DFT results

At the HSE06 on r2SCAN geometries level, an In atom (bonded to 5 O; 2.36 Å from the defect) at an O vacancy (charge +2; the missing O was bonded to 1 In and 2 Zn; nearest metals Zn at 2.2 Å, In at 2.4 Å, Zn at 3.0 Å, Ga at 3.1 Å and Ga at 3.2 Å) in a-InGaZnO4 (low density, 5.24 g/cc) (remark: such values missed their lab check, which had only other elements; a learned potential made the glass) shows a ¹¹⁵In quadrupolar coupling constant C_Q of -331 MHz. According to optB88-vdW//rev-vdW-DF2, ethylbenzene-covered Ru(0001) (1.02 nm² cell, PhEt: ethylbenzene) (remark: not checked against measurements; a forced packing, past saturation) has a ΔE_ads per adsorbate (mean, 3.9 nm^-2, negative = exothermic) of -0.60 eV. At the r2SCAN + T-matrix and Boltzmann transport level, substitutional O on the N site in wurtzite GaN (charge +1, no free-carrier scattering, averaged over directions) (remark: this method missed its lab check on dopants that give free carriers; the defect's scattering is probably a little low) shows a defect density required to reduce the lattice thermal conductivity by 10% at 300 K of 4.5e+19 per cm³ and a defect density required to reduce the lattice thermal conductivity by 50% at 300 K of 9e+20 per cm³. At the HSE06 on r2SCAN+rVV10 geometries level, wurtzite GaN with 4.17% Li and 8.33% Zr on the cation sublattice (stress-free, one quasi-random Ga42Zr4Li2N48 cell, lowest unconstrained path found for polarization reversal in 48 formula units) (remark: not checked against measurements) shows a ferroelectric switching barrier of 85.3 meV per formula unit. At the r2SCAN meta-GGA level, silicon-terminated NiSi2(111) (C1, CaF2 prototype) carrying one chemisorbed or physisorbed F atom per cell (cut with its top layer 0.78 Å above the next (Ni) layer, 151 Å² surface cell) (remark: not checked against measurements) shows a share of surface-reflected electrons that conserve k∥ of 0.94 and an interband reflection probability of electrons of 0.25. At the r2SCAN+rVV10//rev-vdW-DF2 level, NiCp(NO) adsorbed on Ni-terminated δ-Ni2Si(100) (axes b < a < c) (remark: the same calculation in rev-vdW-DF2 missed its lab check) shows an adsorption energy, with more negative values meaning stronger binding of -3.27 eV and a ΔEf (vs. Ni(s), CH4(g), NH3(g), H2O(g), H2(g)) of 7.12 eV. According to DD-PBE0, N on O's site in amorphous In-Ga-Zn oxide (In:Ga:Zn = 5:1:6) (mean over sites) (remark: a learned potential made the glass; not checked against measurements, and a related check on crystals missed) has a reaction energy for filling the oxygen vacancy with ½N2 (charge state 0 → -1, Fermi level at the CBM, negative if favorable) of 0.93 eV and a reaction energy for filling the oxygen vacancy with ½N2 (charge state +2 → -1, Fermi level at the CBM, negative if favorable) of 0.44 eV. At the PBEsol on HSE06 geometries level, interstitial C complexed with interstitial H in c-Si (charge 0, spin 1/2, about C1 symmetry, nucleus: Si with 4 Si at 2.37 to 2.44 Å, 3.34 Å from the atom with the most spin) shows a net spin within the atom's Voronoi cell of 0.037 electrons. According to r2SCAN-D4//ωB97X-D3(BJ), the gas-phase dissociative electron attachment e⁻ + Sn(dmamp) → Sn + dmamp⁻ (dmamp: 1-dimethylamino-2-methyl-2-propoxo) (remark: not checked against measurements; an atom's spin-orbit lowering may be too small) has a thermochemical onset at 0 K of 1.82 eV. At the r2SCAN meta-GGA level, chlorine interstitial (Cl_i) in amorphous In-Ga oxide with In:Ga = 1:2 (at a site where it rests at charge -1 as a chloride ion, with Cl bonded to Ga at 2.46 Å, Ga at 2.47 Å, In at 2.88 Å, Fermi level at the conduction band minimum, against ½Cl2) (remark: a learned potential made the glass; not checked against measurements; one site in one model; includes a lasting rearrangement of the glass) shows a defect formation energy E^f[X^q] for q = -1 of -0.91 eV. According to ωB97M-V//ωB97X-D3(BJ), gaseous CH3NCH2CH2N(CH3)2 (remark: not checked against measurements) has an adiabatic electron affinity of 0.72 eV. According to CCSD(T)//ωB97X-D3(BJ), the gas-phase dissociative electron attachment e⁻ + HfCpMe → HfMe⁻ + Cp (remark: not checked against measurements) has a thermochemical onset at 0 K of 4.23 eV. At the r2SCAN+rVV10 level, AlMe3 adsorbed on amorphous SiO2 with 4.1 Si-CH3 per nm² (coverage 0.69 per nm², reacted: split into AlC2H6 (on O) and CH3 (on Si), 1 Al-C bond opened) (remark: not checked against measurements; one small patch, and a learned potential made the glass; counts from the monomer, though the vapour can be largely dimers; other products may be lower) shows a reactive chemisorption energy, gas-phase reference (negative = exothermic) of -2.01 eV. According to HSE06-D3//r2SCAN+rVV10, InCl3 adsorbate on a hydroxylated α-Al2O3(0001) surface with a bridging OH coverage of 15.3 per nm² (coverage 0.73 per nm², intact) (remark: not checked against measurements; counts from the monomer, though the vapour can be largely dimers) has an Ead (negative values indicate attraction to the surface) of -2.62 eV. At the HSE06 on r2SCAN geometries level, an O atom (bonded to 2 In and 1 Ga; 3.89 Å from the defect) at an O vacancy (charge 0; the missing O was bonded to 1 In and 2 Ga; nearest metals Ga at 1.5 Å, Ga at 1.6 Å, In at 2.7 Å, Zn at 3.3 Å and In at 3.5 Å) in amorphous InGaZnO_x (In/Ga/Zn molar ratio 1/3/2) (remark: such values missed their lab check; a learned potential made the glass) shows a ¹⁷O quadrupolar coupling constant C_Q of 5.93 MHz. According to r2SCAN ΔSCF on r2SCAN+rVV10 geometries, a C atom (bonded to 3 H and C; one of 2 alike) of intact adsorbed SiH3(NEt2) on bare RuAl(110) surface (coverage 1.00 per nm²) (remark: its lab check passed, but had no case like this; at best metastable, as a reacted form is lower) has a BE(C 1s) relative to the Fermi edge with single-line experimental calibration of 284.88 eV.